formula	case	functional	remark	reaction energy (each species adsorbed separately) [eV]
the reaction SiBrCl* → SiBr* + Cl* on Mo/Si-terminated tetragonal MoSi2(110)	-	rev-vdW-DF2	not checked against measurements	-0.31
reaction Ir(MeCp)(chd)* + O* → Ir(cyclo[CH2CHCHCHCHCH])(MeCp)* + OH* on Ir(100)	chd: 1,3-cyclohexadiene	rev-vdW-DF2	this method puts whole depositions too far uphill; an adsorbate's ring lies on the surface, and has nearly left its metal; a bond is so stretched that an adsorbate may be little more than its pieces	-1.25
surface reaction AlHI$_2$* → AlI$_2$* + H* over θ-CuAl$_2$(101) (Al/Cu termination)	-	RPBE//rev-vdW-DF2	this method puts whole depositions too far uphill	-0.23
surface reaction Ni(CH$_3$)Cl_ads → NiCl_ads + CH$_3$_ads on NiAl(100), Al termination	-	r2SCAN+rVV10//rev-vdW-DF2	this method puts whole depositions too far uphill	-0.02